Calculated properties

crystal  case  method  remark  min. d(Si–Ge), adsorbate Si to surface Ge [Å]  shortest Si(ads)–Si(surf) bond [Å]
SiH2 adsorbed on Si0.5Ge0.5(100)-(2×1), with one H on each dimer atom  coverage 0.82 per nm², reacted: its Si on 1 Ge and 1 Si, inserted into a surface bond, and in the surface 1 Ge-Si bond opened  r²SCAN+rVV10  one random arrangement of the alloy  2.38  2.34